## GeS, sheet, +1.2% uniaxial strain in its plane, at right angles to a shortest lattice vector
DFT (PBE) results
ionization energy: 4.58 eV

## In₅GaSe₆, isolated sheet, ε_biax = +4.8% in plane
rVV10 results
ionization energy: 5.82 eV

## WSSe, sheet
HSE06 hybrid DFT results
remark: doubtful: the step to a band edge, which was taken from another method's bands, may not hold here
ionization energy: 5.49 eV

## Sb₄S₃SeTe₂, isolated sheet
PW91 results
remark: doubtful
ionization energy: 5.21 eV